Crystal & Symmetry & Case & Functional & Calculated energy gap [eV] \\
\hline
Ca2AsI & R-3m & (11-20) surface, 10.8 Å film & HSE06 & 1.8 \\
Ni3CuAl2 & Cmmm & (100) surface, 3.5 Å film & HSE12s & 0.0 \\